crystal & case & method & remark & net Rh loading per cycle at T = 400 °C [atoms/nm²] \\
\hline
thermal atomic layer deposition of Rh on Rh(111) from RhH(PF$_{3}$)$_{4}$ and CH$_{3}$OH, with RhH(PF$_{3}$)$_{4}$ dosed first & doses: 10 Pa for 2 s then 100 Pa for 10 s, with 5 s purges & a mean-field microkinetic model on optB88-vdW//rev-vdW-DF2 (worse than guessing on published processes) & this model missed its lab check; no growth of Rh, with solid Rh2P favoured; that may be false, as this functional puts deposition too far uphill; the precursor alone deposits more if its residues can form a compound & 0.10 \\